Computed values

Within r2SCAN+U, monoclinic SrTi3B4O12 in No. 5 is found to have an electron occupation of the 3d subshell per titanium atom of 2.0, a titanium 3d band centre (filled states only, valence band top at zero) of -4.33 eV, an electron occupation of the 2p subshell per boron atom of 1.0, a boron 2p band centre (filled states only, valence band top at zero) of -7.07 eV, an electron occupation of the 2p subshell per oxygen atom of 5.0 and an oxygen 2p band centre (filled states only, valence band top at zero) of -5.41 eV. Within DFT-r2SCAN, HfZr2C3 in P-3m1 is found to have an electron occupation of the 5d subshell per hafnium atom of 2.7, an electron occupation of the 4d subshell per zirconium atom of 2.7, an electron occupation of the 2p subshell per carbon atom of 3.3 and a DOS-weighted average of E − EF over occupied C 2p states of -2.66 eV.